Calculated properties

SrY2O4 [Pnma], at 300 K / r2SCAN / κ-weighted median phonon group velocity for transport along the least conductive direction: 2.4 km s⁻¹ / median phonon lifetime (heat-carrying modes, minimum-κ direction): 11 ps
chromium antimonate [No. 65], 600 K / r²SCAN+U / median v_g (heat carriers, highest-κ direction): 3.7 km s⁻¹ / median lifetime of the phonons responsible for heat conduction along the easiest heat-flow direction: 5.8 ps
SnTeSe4 [P2/m], at 600 K / r²SCAN+rVV10 / κ-weighted median phonon group velocity for transport along the least conductive direction: 1.1 km s⁻¹ / median phonon lifetime (heat-carrying modes, minimum-κ direction): 26 ps
ZnSrOTe [No. 186], 300 K / r2SCAN / median v_g (heat carriers, highest-κ direction): 1.5 km s⁻¹ / median lifetime of the phonons responsible for heat conduction along the easiest heat-flow direction: 11 ps